crystal, symmetry, case, functional, electron affinity (EA) [eV]
tetragonal barium zirconate(110) slab, I4/mcm, "ZrO2 termination above BaO, from the bulk band edges", hybrid DFT (HSE06), 1.60
orthorhombic strontium hafnate(110) slab, Cmcm, "2 O termination above O, from the bulk band edges", DFT (r2SCAN), 1.86
tetragonal cadmium germanium nitride(110) slab, I-42d, "N termination above CdGe, from the bulk band edges", DFT (r2SCAN), 4.72
BaCaGa4O8, Imm2, "(010) surface, ending in BaCaO2 over Ga2O3, from the bulk band edges", hybrid DFT (HSE06), 1.08
monoclinic Mg3Se2S(13-3) slab, Cc, "Mg3Se2S termination above Mg3Se2S, from the bulk band edges", r2SCAN+rVV10, 3.06
rhombohedral BaSrTeSe(10-14) slab, R3m, "SrTe termination above BaSe, from the bulk band edges", r2SCAN+rVV10, 2.54
cubic strontium germanate(100) slab, Pm-3m, "GeO2 termination above SrO, from the bulk band edges", DFT (r2SCAN), 5.71
monoclinic bismuth scandium selenide BiScSe3(10-2) slab, P21/m, "Se termination above Se and Sc, from the bulk band edges", r2SCAN+rVV10, 4.18
triclinic gadolinium yttrium oxide Gd5Y11O24(001) slab, P1, "YO2 termination above Y2O2, from the bulk band edges", DFT (r2SCAN), 0.84
monoclinic strontium cobalt oxide SrCo4O8(100) slab, C2/m, "2 O termination above SrCo2, from the bulk band edges", r2SCAN+U, 4.32
triclinic C7H12Li2O11S(001) slab, P-1, "2 H termination above half a layer of H and 2 O, from the bulk band edges", r2SCAN+rVV10, 2.06
monoclinic Y4TiO4Se4(010) slab, C2/m, "Se (out of Y4TiO4Se4) termination above Y4TiO4Se3 (out of Y4TiO4Se4) and Y4TiO4Se4, from the bulk band edges", hybrid DFT (HSE06), 4.83